amorphous In-Ga-Zn-O (In:Ga:Zn = 3:2:1), In atom (bonded to 5 O; to 6 O without the defect; 2.88 Å from the defect) at an O vacancy holding two H (charge 0; as two H on metals; the missing O was bonded to 2 In and 2 Ga; nearest metals Ga at 1.6 Å, Ga at 1.9 Å, In at 2.9 Å, In at 3.4 Å and In at 3.5 Å) / r²SCAN (remark: such values missed their lab check, which had only other elements; a learned potential made the glass; includes a lasting rearrangement of the glass) / ¹¹⁵In quadrupolar coupling constant C_Q -189 MHz / EFG asymmetry parameter η 0.47
amorphous In-Ga oxide (In:Ga = 1:2), In atom (bonded to 5 O; 2.93 Å from the defect) at an O vacancy (charge +2; the missing O was bonded to 1 In and 2 Ga; nearest metals Ga at 2.1 Å, Ga at 2.2 Å, In at 2.9 Å, In at 3.3 Å and Ga at 3.4 Å) / r²SCAN (remark: such values missed their lab check, which had only other elements; a learned potential made the glass) / ¹¹⁵In quadrupolar coupling constant C_Q -489 MHz / EFG asymmetry parameter η 0.16
amorphous InGaZnO4 (cooled at 3 K/ps), In atom (with a share of the trapped electrons; neighbours O at 2.14, 2.22 and 2.29 Å; nearest metal In at 2.98 Å; 1.41 Å from the defect) at an O vacancy (charge 0; the missing O was bonded to 2 In and 1 Ga; nearest metals In at 1.4 Å, In at 2.3 Å, Ga at 2.4 Å, In at 3.1 Å and Zn at 3.2 Å) / HSE06 on r2SCAN geometries (remark: such values missed their lab check, which had only other elements; a learned potential made the glass) / ¹¹⁵In quadrupolar coupling constant C_Q 329 MHz / EFG asymmetry parameter η 0.43
amorphous InGaO_x (In/Ga = 1/1), In atom (bonded to 5 O; to 6 O without the defect; 3.91 Å from the defect) at interstitial H (charge +1; as a hydroxyl; nearest metals In at 2.5 Å, In at 2.6 Å, In at 2.7 Å, Ga at 2.8 Å and Ga at 2.8 Å) / LAK on r2SCAN geometries (remark: such values missed their lab check, which had only other elements; a learned potential made the glass; includes a lasting rearrangement of the glass) / ¹¹⁵In quadrupolar coupling constant C_Q 310 MHz
amorphous-phase In2O3, In atom (neighbours O at 2.16, 2.20, 2.20, 2.20 and 2.21 Å; H at 1.90 Å; nearest metal In at 3.10 Å; 1.9 Å from the defect) at an O vacancy holding one H (charge +1; as H on metal; the missing O was bonded to 4 In; nearest metals In at 2.0 Å, In at 2.1 Å, In at 2.2 Å, In at 2.9 Å and In at 3.5 Å) / LAK on r2SCAN geometries (remark: such values missed their lab check, which had only other elements; a learned potential made the glass) / ¹¹⁵In quadrupolar coupling constant C_Q 87 MHz / EFG asymmetry parameter η 0.33
amorphous InGaO_x (In/Ga = 2/1), In atom (bonded to 5 O; to 6 O without the defect; 2.31 Å from the defect) at an O vacancy (charge 0; the missing O was bonded to 4 In; nearest metals In at 1.7 Å, In at 1.9 Å, In at 2.3 Å, In at 2.4 Å and Ga at 3.5 Å) / HSE06 on r2SCAN geometries (remark: such values missed their lab check, which had only other elements; a learned potential made the glass; it may ionize in a larger cell) / ¹¹⁵In quadrupolar coupling constant C_Q 194 MHz
amorphous InZnO_x (In/Zn = 2/1), In atom (bonded to 6 O; 3.16 Å from the defect) at interstitial H (charge -1; as H on metal; nearest metals In at 1.8 Å, In at 1.9 Å, Zn at 2.6 Å, In at 3.2 Å and Zn at 3.5 Å) / LAK on r2SCAN geometries (remark: such values missed their lab check, which had only other elements; a learned potential made the glass; usually not the lowest form at this charge) / ¹¹⁵In quadrupolar coupling constant C_Q 208 MHz
amorphous InZnO_x (In/Zn = 1/2), In atom (bonded to 5 O; 2.64 Å from the defect) at an O vacancy holding two H (charge +2; as one H on metal and a hydroxyl; the missing O was bonded to 2 In and 2 Zn; nearest metals Zn at 1.9 Å, In at 2.4 Å, Zn at 2.7 Å, In at 2.7 Å and Zn at 3.1 Å) / r²SCAN (remark: such values missed their lab check, which had only other elements; a learned potential made the glass) / ¹¹⁵In quadrupolar coupling constant C_Q -165 MHz / EFG asymmetry parameter η 0.20
amorphous In-Ga-Zn oxide (In:Ga:Zn = 3:1:1), In atom (bonded to 5 O and 1 H; to 5 O without the defect; 1.93 Å from the defect) at interstitial H (charge -1; as H on metal; nearest metals In at 1.9 Å, In at 1.9 Å, Ga at 3.2 Å, Ga at 3.3 Å and Ga at 3.3 Å) / LAK on r2SCAN geometries (remark: such values missed their lab check, which had only other elements; a learned potential made the glass; usually not the lowest form at this charge) / ¹¹⁵In quadrupolar coupling constant C_Q -157 MHz
amorphous In-Ga-Zn oxide (In:Ga:Zn = 2:1:2), In atom (neighbours O at 2.10, 2.10, 2.15, 2.27, 2.34 and 2.34 Å; nearest metal Zn at 2.89 Å; 3.76 Å from the defect) at interstitial H (charge +1; as a hydroxyl; nearest metals Zn at 2.5 Å, Ga at 2.5 Å, Zn at 2.5 Å, In at 2.7 Å and In at 2.7 Å) / LAK on r2SCAN geometries (remark: such values missed their lab check, which had only other elements; a learned potential made the glass; includes a lasting rearrangement of the glass) / ¹¹⁵In quadrupolar coupling constant C_Q -273 MHz / EFG asymmetry parameter η 0.60
amorphous InZnO_x (In/Zn = 5/1), In atom (neighbours O at 2.14, 2.15, 2.20, 2.33 and 2.41 Å; H at 1.77 Å; nearest metal Zn at 3.06 Å; 1.77 Å from the defect) at interstitial H (charge -1; as H on metal; nearest metals In at 1.8 Å, In at 1.9 Å, In at 3.0 Å, In at 3.5 Å and Zn at 3.6 Å) / HSE06 on r2SCAN geometries (remark: such values missed their lab check, which had only other elements; a learned potential made the glass; usually not the lowest form at this charge; the sign means little, as η is near 1) / ¹¹⁵In quadrupolar coupling constant C_Q 216 MHz / EFG asymmetry parameter η 0.98